First-principles data

r2SCAN with HSE06 band edges run on La2OSeF2 (R-3m, #166), Br at the Se position (Br_Se), in the growth that favours it most (remark: further charges may be stable) finished: formation energy with Fermi level in mid gap = -0.40 eV
r2SCAN+rVV10 with HSE06 band edges run on Nb2Cs5S4Cl9 (Immm, #71), O at the Cl position (O_Cl), site 8l at 0 0.25 0.13, in the growth that favours it most finished: formation energy with Fermi level in mid gap = 1.45 eV
r2SCAN with HSE06 band edges run on BeHgS2 (I-42d, #122), Li at the Hg position (Li_Hg), in the growth that favours it most finished: formation energy with Fermi level in mid gap = -0.16 eV
r2SCAN+rVV10 with HSE06 band edges run on ordered MgSe0.75S0.25 (Pmn21, #31), F at the Se position (F_Se), site 4b at 0.25 0.33 0.12, in the growth that favours it most finished: formation energy with Fermi level in mid gap = 0.99 eV
r2SCAN with HSE06 band edges run on ScVO4 (Cmcm), N on O's site, site 8g at 0.24 0.98 0.25, in the growth that favours it most finished: formation energy with Fermi level in mid gap = 3.68 eV
r2SCAN+rVV10 with HSE06 band edges run on ordered MgTe0.5Se0.5 (I-42d, #122), Br at the Se position (Br_Se), in the growth that favours it most finished: formation energy with Fermi level in mid gap = 0.00 eV
r2SCAN+rVV10 with HSE06 band edges run on KDyS2 (R-3m), interstitial S, in the growth that favours it most finished: formation energy with Fermi level in mid gap = 1.65 eV
r2SCAN with HSE06 band edges run on ordered Cd0.2Zn0.8O (I-4m2, #119), O interstitial (O_i), in the growth that favours it most (remark: further charges may be stable) finished: formation energy with Fermi level in mid gap = 2.45 eV
r2SCAN with HSE06 band edges run on Na2RbBO3 (Pmmn, #59), Si at the B position (Si_B), in the growth that favours it most finished: formation energy with Fermi level in mid gap = 1.82 eV
r2SCAN with HSE06 band edges run on CoSbS3 (Pnma), Sb vacancy, in the growth that favours it most (remark: further charges may be stable) finished: formation energy with Fermi level in mid gap = 0.89 eV
r2SCAN with HSE06 band edges run on W3ZrFr2O12 (C2, #5), Al at the Zr position (Al_Zr), in the growth that favours it most (remark: further charges may be stable) finished: formation energy with Fermi level in mid gap = 0.86 eV
r2SCAN with HSE06 band edges run on BeCd4S5 (I-4, #82), vanadium at the Cd position, in the growth that favours it most finished: formation energy with Fermi level in mid gap = 0.61 eV